DFT results

At the DFT-PBEsol level, FrLiWO4 (I-4) shows a theoretical largest gap near EF of 4.525 eV and a theoretical E_LUMO − E_HOMO of 4.525 eV.
According to DFT-HSE06, ZrPd14Bi (P4/mmm) has a D(E) averaged from about 0.4 eV below to about 0.4 eV above EF of 0.603 states/eV per atom.
According to HISS+SOC, the In2AlPSb2 (100) surface (I-4m2) (8.8 Å thick film) has a theoretical minimum direct band gap of 1.629 eV.
According to DFT-r2SCAN, Hg4Zn6SeSTe8 (Cm) has a theoretical energy band gap of 0.00 eV.